DFT results

Crystal; Space group; Case; Theory; Remark; Result
tetragonal ordered Ta₀.₁Nb₀.₉; #123; (110) facet, 9.2 Å film; PBEsol; -; density of electronic states g(E) within roughly 0.2 eV on either side of the Fermi level 1.282 states/eV per atom
monoclinic AlGa₂NAs₂; #8; -; PBEsol; -; minimum optical phonon frequency ω_min at the Γ point (imaginary modes negative) 78.19 cm^-1
HfAu5Zn4; P4/mmm; (110) surface, 8.8 Å film; HSE06; -; density of electronic states g(E) within roughly 0.2 eV on either side of the Fermi level 0.338 states/eV per atom
orthorhombic Ga₈PdMg₂; #65; Pb on the Ga site (site 1 of 3), 1 in 24; BEEF-vdW; -; density of electronic states g(E) within roughly 0.4 eV on either side of the Fermi level 0.365 states/eV per atom
cubic GaIrFeTi; #216; -; PBEsol; -; compression modulus 237 GPa
hexagonal BiGa₃; #194; -; PET-OMat-S (machine-learned potential); -; formation energy 0.09 eV per atom
tetragonal PbTl₄Te₃; #140; Sb on the Te site (10-fold site), 8.33% Sb; PBEsol; -; calculated E_LUMO − E_HOMO 0.000 eV
SrCo2GeP; I4mm; (100) surface, 3.8 Å film; PBEsol; -; surface energy 1.49 J/m2
hexagonal AuHf₄C₂P; #187; (112̄0) facet, 5.0 Å film; PET-OMAD-S (machine-learned potential); -; surface energy 2.36 J/m2
trigonal ordered Sn₀.₅Ge₀.₅S₀.₂₅Se₁.₇₅; #156; -; r2SCAN0; -; "calculated max. energy gap near EF 1.397 eV; calculated E_LUMO − E_HOMO 1.397 eV"
orthorhombic ordered Cd₀.₂₅Mg₀.₅Hg₀.₂₅S₀.₇₅Se₀.₂₅; #38; -; WC; doubtful: it includes the strain energy of another functional's geometry; formation energy -0.89 eV per atom
tetragonal HgK₂GeSe₄; #121; -; r2SCAN; -; cell volume per atom 28.0 Å3/atom